formula & system & theory & r(Sn-N), leaving ligand, reactant geometry [Å] & Wiberg-Mayer bond order to the leaving group (total) & relaxed force constant of the bond that breaks [N/m] & Bader fragment charge of the leaving ligand before dissociation [e] & unrelaxed electronic dissociation energy [kJ mol⁻¹] \\
\hline
gas-phase reaction Sn(tBu)(NMe2)3 → Sn(tBu)(NMe2)2 + NMe2 & - & PBE0-D3(BJ) & 2.035 & 0.77 & 243 & -0.56 & 253 \\
gas-phase reaction SnH2(NMe2)2 → SnH2(NMe2) + NMe2 & - & PBE0-D3(BJ) & 2.020 & 0.82 & 269 & -0.54 & 265 \\
gas-phase reaction Sn(hmds)2 → Sn(hmds) + hmds & hmds: bis(trimethylsilyl)amido & PBE0-D3(BJ) & 2.086 & 0.86 & 211 & -0.60 & 350 \\
gas-phase reaction SnH2(NCMe) → SnH2 + MeCN & NCMe: acetonitrile & PBE0-D3(BJ) & 2.346 & 0.42 & 58 & 0.02 & 70 \\
gas-phase reaction SnF4(py) → SnF4 + pyridine & py: pyridine & PBE0-D3(BJ) & 2.247 & 0.41 & 116 & 0.19 & 184 \\
gas-phase reaction SnMe3(NMe2) → SnMe3 + NMe2 & - & PBE0-D3(BJ) & 2.046 & 0.78 & 250 & -0.58 & 268 \\
gas-phase reaction Sn(NMe2)(OH)3 → Sn(OH)3 + NMe2 & - & PBE0-D3(BJ) & 1.993 & 0.82 & 280 & -0.49 & 251 \\